Computed values

Ge2LiMn3Te6 [No. 166], (0001) slab by r2SCAN meta-GGA → surface energy 0.32 J m-2
sodium iron platinum oxide (NaFePtO4) [No. 10], temperature: 300 by r2SCAN+U → Γ_4ph/Γ_total of heat-carrying phonons at room temperature (r2SCAN+U, BTE) 9.4 %, phonon mean free path at 50% cumulative lattice thermal conductivity at room temperature (BTE, r2SCAN+U) 37.9 nm
intermetallic Ca9Pd [No. 148] by r2SCAN meta-GGA → smallest principal plasma frequency ħω_p 3.20 eV, ratio of the second-largest to the largest principal plasma energy 0.97, fraction of incident solar radiation absorbed by a flat surface 24 %, visible light transmittance of a film 10 nm thick 65 %, plasmonic quality factor −ε1/ε2 at 633 nm 2.29, reflectivity at 633 nm 79 %
Al2As5CuSi2 [No. 5], temperature: 300 by Boltzmann equation in PET-MAD, on a structure that the potential relaxed and DFT didn't → κC/(κP + κC) at room temperature (phonon BTE, ML potential) 0.51 %, fractional four-phonon scattering rate Γ4/Γ_tot of heat-carrying phonons at room temperature from the Boltzmann transport equation (BTE) using an ML interatomic potential 9.6 %, MLIP-BTE mean free path Λ50 at 50% thermal conductivity accumulation at room temperature 275.9 nm, lattice thermal conductivity along the a axis at room temperature from the Boltzmann transport equation with a machine learning interatomic potential 21.63 W/(m·K), lattice thermal conductivity κb at room temperature from BTE calculations with an ML potential 19.50 W/(m·K), lattice thermal conductivity along the c axis at room temperature (BTE, MLIP) 21.86 W/(m·K)
magnesium hafnium oxide (Mg2Hf3O8) [No. 212] by r2SCAN0 → calculated energy gap 7.71 eV
CaTaNbO4 [Pmc21] by r2SCAN meta-GGA → calculated energy gap 1.60 eV
intermetallic Cu6Zn6Al [No. 42] by G0W0@r2SCAN → G₀W₀ IMFP for 5 eV electrons 2.7 nm
wolframite-type magnesium tungstate [No. 13] by r2SCANh → enthalpy of formation -2.64 eV/atom; vs experiment: formation enthalpy -1533.9 kJ/mol, or -2.6496 eV/atom (monoclinic, 298 K)
rubidium erbium beryllium chloride (RbErBeCl6) [No. 143] by HSE06 hybrid DFT (remark: 4f levels left out) → calculated energy gap 6.25 eV
stillwellite-type lanthanum borogermanate [No. 144] by r2SCAN meta-GGA → bulk modulus B 143 GPa
intermetallic Co5CdIn10 [No. 10] by r2SCAN meta-GGA → average volume per atom 19.8 Å3/atom
Tc4C [R-3m], (0001) surface by r2SCAN meta-GGA → surface energy 2.74 J m-2